CsMn2CuSb2 (I4mm) by r2SCAN+rVV10 => largest atomic moment 3.83 μB, magnetisation 0.00 T, size of the spin polarisation at Fermi level 0.0 %, lead of parallel spins over the best other order -142.3 meV per magnetic atom
RaV2F6 (P63/mmc) by r2SCAN+U => largest atomic moment 2.17 μB, magnetisation 0.00 T, lead of parallel spins over the best other order -154 meV per magnetic atom
NiMn2OsO6 (P1) by r2SCAN+U => largest atomic moment 3.95 μB, magnetisation 0.00 T, lead of parallel spins over the best other order -5.9 meV per magnetic atom
V2O3F (Imma) by r2SCAN+U => largest atomic moment 1.47 μB, magnetisation 0.56 T, lead of parallel spins over the best other order 12 meV per magnetic atom
SrLaNi4Pt6 (P6/mmm) by DFT (r2SCAN) => largest atomic moment 0.51 μB, magnetisation 0.01 T, size of the spin polarisation at Fermi level 0.0 %
La6CoSi3 (Immm) by DFT (r2SCAN) => largest atomic moment 0.86 μB, magnetisation 0.00 T, size of the spin polarisation at Fermi level 0.0 %, lead of parallel spins over the best other order -10 meV per magnetic atom
K3Co4O8 (P4mm) by r2SCAN+U => largest atomic moment 2.63 μB, magnetisation 0.01 T, size of the spin polarisation at Fermi level 30 %, lead of parallel spins over the best other order -79.9 meV per magnetic atom
LiMnGa2O5 (C2/m) by r2SCAN+U => largest atomic moment 3.32 μB, magnetisation 0.00 T, lead of parallel spins over the best other order -36 meV per magnetic atom